Computed values

[the study of adsorption in HSE06+D4 (starting from r2SCAN's structures)] normal spinel magnesium gallate(100) slab: energy of adsorption of NH3 from the D4-corrected HSE06 hybrid functional = -0.84 eV
[the study of adsorption in HSE06+D4 (starting from r2SCAN's structures)] FeTaO4 (P2/c), (010) surface, slab: large: energy of adsorption of NH3 from the D4-corrected HSE06 hybrid functional = -1.21 eV